We ran r2SCAN on Al₃Cu₆Sr₂ (space group R3̄c) and found that its reflectance (450 nm) is 49 %, its reflectance (550 nm) is 63 %, its reflectance (633 nm) is 64 % and its reflectance (650 nm) is 64 %. When Ni₂Si₂Sr (space group Fddd) is calculated with r2SCAN, the reflectance (450 nm) is 41 %, the reflectance (550 nm) is 36 %, the reflectance (633 nm) is 52 % and the reflectance (650 nm) is 56 %. We ran r2SCAN on XA-type AlFe₂Ni and found that its reflectance (450 nm) is 60 %, its reflectance (550 nm) is 51 %, its reflectance (633 nm) is 56 % and its reflectance (650 nm) is 56 %. We ran r²SCAN+rVV10 on AuBa₂F₂Te₂ (space group P4̄m2) and found that its reflectance (450 nm) is 24 %, its reflectance (550 nm) is 16 %, its reflectance (633 nm) is 15 % and its reflectance (650 nm) is 16 %. When Ag₅Au₆Bi (space group Immm) is calculated with r2SCAN, the reflectance (450 nm) is 57 %, the reflectance (550 nm) is 71 %, the reflectance (633 nm) is 77 % and the reflectance (650 nm) is 77 %. When Cu₂LiSe₂ (space group P3̄m1) is calculated with r2SCAN, the reflectance (450 nm) is 15 %, the reflectance (550 nm) is 10 %, the reflectance (633 nm) is 9 % and the reflectance (650 nm) is 7 %. We ran r2SCAN on C₂GaSiV₄ (space group P6̄m2) and found that its reflectance (450 nm) is 49 %, its reflectance (550 nm) is 46 %, its reflectance (633 nm) is 48 % and its reflectance (650 nm) is 49 %. When AlBNb (space group Cmcm) is calculated with r2SCAN, the reflectance (450 nm) is 50 %, the reflectance (550 nm) is 46 %, the reflectance (633 nm) is 42 % and the reflectance (650 nm) is 41 %. When Pd₈Sr₃Y (space group R3m) is calculated with r2SCAN, the reflectance (450 nm) is 49 %, the reflectance (550 nm) is 55 %, the reflectance (633 nm) is 60 % and the reflectance (650 nm) is 60 %. When Sc6Pt5Al (space group P2/m) is calculated with r2SCAN, the reflectance (450 nm) is 31 %, the reflectance (550 nm) is 43 %, the reflectance (633 nm) is 54 % and the reflectance (650 nm) is 56 %. When AsFLaRh (space group P4/nmm) is calculated with r2SCAN, the reflectance (450 nm) is 50 %, the reflectance (550 nm) is 42 %, the reflectance (633 nm) is 45 % and the reflectance (650 nm) is 45 %. We ran r2SCAN on Ca2Pd6SiP (space group Pmmn) and found that its reflectance (450 nm) is 48 %, its reflectance (550 nm) is 46 %, its reflectance (633 nm) is 47 % and its reflectance (650 nm) is 47 %.